Task: estimate the HISS result for interstitial H in amorphous In-Al-Zn oxide (In:Al:Zn = 3:1:2) (154-atom sample no. 1, Fermi level at the conduction band minimum, against ½H2) (remark: a learned potential made the glass; the activation energy is too high, to judge by measurements on In-Ga-Zn oxides).
Answer: lowest formation energy plus long-range migration barrier (charge +1) 0.68 eV

Q: What does HSE06 ΔSCF on r²SCAN+rVV10 geometries give for a C atom (in C16H40N4Ta; bonded to N and 3 C) of reacted Ta(NtBu)(NEt2)3 (turned into C16H40N4Ta (with H from the slab, on O)) on monoclinic HfO2(-111) hydroxylated to 2.3 bridged and 2.3 terminal OH groups/nm² (surface coverage 0.57 nm⁻²) (remark: not checked against measurements; other products may be lower)?
A: The core-level C 1s binding-energy shift (relative to C bonded to N and 3 C in gaseous Ta(NtBu)(NEt2)3) is -0.06 eV.

Q: What does DFT-HSE06 give for a W dopant on a Sb site in stibnite Sb2S3 (Wyckoff 4c, CN = 5 (S), d_avg = 2.70 Å, μi = μi(elemental phase)) (remark: a hybrid suits this metal reservoir poorly; not checked against measurements)?
A: The formation energy with Fermi level in mid gap is 0.37 eV, the most stable charge with Fermi level in mid gap is 1 e, the formation energy with Fermi level at valence band top (charge +3) is -2.18 eV, the formation energy with Fermi level at valence band top (charge +2) is -1.45 eV, the formation energy with Fermi level at valence band top (charge +1) is -0.55 eV and the formation energy with Fermi level at valence band top (charge 0) is 0.56 eV.

Task: estimate the rev-vdW-DF2 with HSE06 band edges result for a Fe dopant on an Al site in CuAu-I Ga0.5Al0.5As (ordered structure, atoms exchanged with the bulk elements) (remark: not checked against measurements).
Answer: formation energy with Fermi level in mid gap 2.18 eV and most stable charge with Fermi level in mid gap -1 e